DFT results

crystal & space group & system & functional & remark & initial-state Zr 3d core-level binding energy shift relative to the pristine crystal for an atom 3.1 Å from the defect center [eV] & initial-state Zr 3d core-level binding energy shift relative to the pristine crystal for an atom 3.9 Å from the defect center [eV] & initial-state Zr 3d core-level binding energy shift relative to the pristine crystal for an atom 5.3 Å from the defect center [eV] \\
\hline
HfZrO4 & Pc & La on Hf's site next to a vacancy of O, polar orthorhombic phase, Hf and Zr in alternate (001) planes, charge +1, on the O site with 2 Hf at 2.04 to 2.13 Å and 1 Zr at 2.17 Å & r2SCAN & such values missed their lab check, which had only other elements & 0.13 & 0.31 & 0.43 \\